Simulation summary

Calculations on the (Sn_Si–H_i) defect complex in diamond cubic Si in Fd-3m (charge 0, spin 1/2, about C3v symmetry, nucleus: Si with 1 H at 1.56 Å, 3 Si at 2.34 to 2.35 Å and 1 Sn at 2.83 Å, 2.83 Å from the atom with the most spin) with PBEsol on HSE06 geometries (remark: this charge is never the stable one; sensitive to the k-mesh; the isotropic part lacks core polarization) yield an isotropic HFCC of ²⁹Si of -15.4 MHz and an anisotropic ²⁹Si hyperfine constant b (A∥ = a + 2b) of -0.78 MHz.